Computed values

According to rev-vdW-DF2, the (010) surface of La6SbBi5 [C2/m] (20.8 Å film) has an electronic density of states near the Fermi level (within about 0.2 eV) of 0.276 states/eV per atom. At the r²SCAN level, the (001) surface plane of B31 nickel monosilicide (t_film = 13.8 Å) shows an electronic density of states near the Fermi level (within about 0.2 eV) of 0.377 states/eV per atom. According to HSE06, the (110) surface plane of Sc₂RhZn [Fm3̄m] (t_film = 9.2 Å) has an electronic density of states near the Fermi level (within about 0.2 eV) of 0.685 states/eV per atom. According to GGA-PBEsol, Ti8Zn [I4/mmm] has an electronic density of states near the Fermi level (within about 0.2 eV) of 1.283 states/eV per atom. According to LDA, a sheet of Ti2SiAsTe2 [P-4m2] (3 layers) has an electronic density of states near the Fermi level (within about 0.2 eV) of 0.369 states/eV per atom. At the GGA-PBEsol level, the (100) surface plane of dicalcium cuprate [Immm] (t_film = 9.7 Å) shows an electronic density of states near the Fermi level (within about 0.2 eV) of 0.211 states/eV per atom. According to HSE06, the (110) surface plane of YRhPdZn [F4̄3m] (t_film = 11.4 Å) has an electronic density of states near the Fermi level (within about 0.2 eV) of 0.322 states/eV per atom. At the r²SCAN level, the (101̄0) surface plane of Sc₆RhAs₂ [P6̄2m] (t_film = 6.3 Å) shows an electronic density of states near the Fermi level (within about 0.2 eV) of 0.953 states/eV per atom. At the GGA-PBEsol level, a (101̄0) slab of Ba₂YS₃ (thickness ≈ 14 Å, indices referred to the ordered cell, Pb substituted for the outermost Ba) shows an electronic density of states near the Fermi level (within about 0.2 eV) of 0.409 states/eV per atom. At the GGA-PBEsol level, the (001) surface of Au2Ag3 [Immm] (14.3 Å film) shows an electronic density of states near the Fermi level (within about 0.2 eV) of 0.269 states/eV per atom. According to GGA-PBEsol, 2H-gold has an electronic density of states near the Fermi level (within about 0.2 eV) of 0.303 states/eV per atom and a mean Fermi speed of 12.29 10⁵ m/s. At the r²SCAN level, the (112̄0) surface plane of BaGa₅ [P6/mmm] (t_film = 9.1 Å) (remark: doubtful) shows an electronic density of states near the Fermi level (within about 0.2 eV) of 0.418 states/eV per atom. According to HSE06, the (112̄0) surface plane of Zr₃NbGa₂C₂ [P3m1] (t_film = 6.5 Å) has an electronic density of states near the Fermi level (within about 0.2 eV) of 0.446 states/eV per atom. At the GGA-PBEsol level, the (110) surface plane of Ru₄Ir₅ [I4/mmm] (t_film = 11.4 Å) shows an electronic density of states near the Fermi level (within about 0.2 eV) of 1.170 states/eV per atom. At the BEEF-vdW level, Mg3TiNi4 [P4/mmm] shows an electronic density of states near the Fermi level (within about 0.2 eV) of 0.679 states/eV per atom. According to rMS-RPBEl, a (110) slab of TaCuZn₂ (≈8 Å thick, Cu → Au substitution at the outermost Cu sites) has an electronic density of states near the Fermi level (within about 0.2 eV) of 0.366 states/eV per atom.